Calculated properties

* AlTi2O5 [Cmcm]: r2SCAN+U Al 3p electron count per atom (filled states) 0.6, VBM-referenced center of mass of the occupied Al 3p partial DOS -6.97 eV, Ti 3d electron count per atom (filled states) 2.0, VBM-referenced center of mass of the occupied Ti 3d partial DOS -5.15 eV, O 2p electron count per atom (filled states) 5.0, VBM-referenced center of mass of the occupied O 2p partial DOS -5.65 eV
* GdSb2O4I [P4/mmm]: DFT (r2SCAN) Sb 5p electron count per atom (filled states) 1.5, VBM-referenced center of mass of the occupied Sb 5p partial DOS -4.52 eV, O 2p electron count per atom (filled states) 5.0, VBM-referenced center of mass of the occupied O 2p partial DOS -3.91 eV, I 5p electron count per atom (filled states) 5.4, VBM-referenced center of mass of the occupied I 5p partial DOS -1.64 eV